First-principles data

Q: What does r2SCAN+SOC give for a magnesium atom occupying a titanium lattice site in ZrTi$_{6}$Sb$_{6}$ (P6/mmm) (substitution level 1/12) (remark: doubtful: it includes the strain energy of another functional's geometry)?
A: The energy of substitution is 1.28 eV.

Q: What does HSE06 give for an arsenic atom occupying a cobalt lattice site in Co$_{2}$AlSi$_{2}$ (P$\bar{3}$m1) (substitution level 1/12) (remark: doubtful: it includes the strain energy of another functional's geometry)?
A: The energy of substitution is 3.13 eV.

Task: estimate the HSE06 result for a phosphorus atom occupying a sulfur lattice site in CuAu-ordered CuInS$_{2}$ (P$\bar{4}$m2) (substitution level 1/16) (remark: doubtful: it includes the strain energy of another functional's geometry).
Answer: energy of substitution 1.93 eV

Task: estimate the vdW-DF-C09 result for a phosphorus atom occupying a sulfur lattice site in LuSBr (Pmmn) (substitution level 1/8) (remark: doubtful: it includes the strain energy of another functional's geometry).
Answer: energy of substitution 3.49 eV